At the r2SCAN level, Zr$_3$Cu$_4$Si$_4$ in Immm shows a total magnetic moment per atom of 0.00 μB per atom.
At the r2SCAN+rVV10 level, caesium tetraiodocadmate (Cs$_2$CdI$_4$) in P4/nbm shows a total magnetic moment per atom of 0.00 μB per atom.